Formula & Space group & Theory & E$_{form}$ [eV atom⁻¹] \\
\hline
Hf$_{2}$TaInC & P4/mmm & DFT-HSE06 & -0.42 \\
MgTiZnGa & Pmmm & DFT-HSE06 & -0.26 \\
TiSn$_{3}$SSe$_{7}$ & P3m1 & PET-OMat-S+D3(BJ) (machine-learned potential) & -0.55 \\
In3GaPAs3 & R3m & DFT-r2SCAN & -0.37 \\